Computed values

rhombohedral Li<sub>2</sub>BeTeBr<sub>2</sub> (space group R3m, No. 160) by AFQMC on cohesion (with the RPA's size correction) => AFQMC cohesive energy 3.32 eV atom⁻¹, correlation fraction of the cohesive energy (E<sub>coh</sub>^corr/E<sub>coh</sub>) 28 %
tetragonal CaBe<sub>2</sub>N<sub>2</sub> (space group I4/mcm, No. 140) by AFQMC on cohesion (with the RPA's size correction) => AFQMC cohesive energy 4.97 eV atom⁻¹, correlation fraction of the cohesive energy (E<sub>coh</sub>^corr/E<sub>coh</sub>) 33 %
trigonal BaAg<sub>2</sub>S<sub>2</sub> (space group P-3m1, No. 164) by AFQMC on cohesion (with the RPA's size correction) => AFQMC cohesive energy 3.73 eV atom⁻¹, correlation fraction of the cohesive energy (E<sub>coh</sub>^corr/E<sub>coh</sub>) 41 %
cubic CuBeAs (space group F-43m, No. 216) by AFQMC on cohesion (with the RPA's size correction) => AFQMC cohesive energy 3.36 eV atom⁻¹, correlation fraction of the cohesive energy (E<sub>coh</sub>^corr/E<sub>coh</sub>) 54 %
monoclinic Rb<sub>2</sub>Zn<sub>2</sub>O<sub>3</sub> (space group C2/m, No. 12) by AFQMC on cohesion (with the RPA's size correction) => AFQMC cohesive energy 3.34 eV atom⁻¹, correlation fraction of the cohesive energy (E<sub>coh</sub>^corr/E<sub>coh</sub>) 47 %
anti-CdCl2-type Cs2O (space group R-3m) by AFQMC on cohesion (with the RPA's size correction) => AFQMC cohesive energy 2.55 eV atom⁻¹, correlation fraction of the cohesive energy (E<sub>coh</sub>^corr/E<sub>coh</sub>) 68 % [measured: cohesive energy 173 kcal/mol (atomization energy per formula unit)]
rhombohedral CsTlO<sub>2</sub> (space group R-3m, No. 166) by AFQMC on cohesion (with the RPA's size correction) => AFQMC cohesive energy 3.23 eV atom⁻¹, correlation fraction of the cohesive energy (E<sub>coh</sub>^corr/E<sub>coh</sub>) 67 %
Mg3SbN (space group Pm-3m) by AFQMC on cohesion (with the RPA's size correction) => AFQMC cohesive energy 3.28 eV atom⁻¹, correlation fraction of the cohesive energy (E<sub>coh</sub>^corr/E<sub>coh</sub>) 49 %